{"compound": "VNbO5", "space_group": "#31", "system": "(001) in-plane biaxial strain of +2.4%", "method": "r²SCAN", "volume [Å³/atom]": 13.5}
{"compound": "Y3N2", "space_group": "#166", "method": "r²SCAN+SOC", "remark": "doubtful: it includes the strain energy of another functional's geometry", "E_form [eV atom⁻¹]": -1.53}
{"compound": "ScBiS2", "space_group": "C2/c", "system": "-1.6% uniaxial strain along [010]", "method": "r²SCAN", "volume [Å³/atom]": 24.6}
{"compound": "Ba2SeH2", "space_group": "#164", "method": "HSE", "calculated direct band gap [eV]": 3.345}
{"compound": "B2PSb", "space_group": "#160", "system": "+1% [11-20] uniaxial strain", "method": "r²SCAN", "frequency of the lowest Γ-point optical mode (negative values denote imaginary frequencies) [cm⁻¹]": 86.62}
{"compound": "ZnAsS", "space_group": "Pmn21", "method": "BEEF-vdW", "remark": "doubtful: it relaxed to a cell whose proportions differ from the given one's by over 8%", "volume [Å³/atom]": 20.8}
{"compound": "BiScO4", "space_group": "#13", "method": "GGA-PBEsol", "bulk modulus K [GPa]": 142}
{"compound": "Cu2Au3", "space_group": "#71", "method": "HSE", "remark": "without LO-TO splitting", "highest Γ-point phonon frequency [cm⁻¹]": 182}
{"compound": "Pt3Ru", "space_group": "#47", "method": "r²SCAN+rVV10", "E_form [eV atom⁻¹]": 0.01}
{"compound": "ZrCl3Br", "space_group": "#31", "system": "in the unit cell of SnCl3Br", "method": "HSE06+D3(BJ)", "calculated band gap E_g [eV]": 5.13}
{"compound": "Ti2TaC2N", "space_group": "#156", "method": "GGA-PBEsol", "remark": "without LO-TO splitting", "highest Γ-point phonon frequency [cm⁻¹]": 660}
{"compound": "AlGa2P2As", "space_group": "#44", "system": "(010) in-plane biaxial strain of +1%", "method": "HSE", "calculated band gap E_g [eV]": 2.17}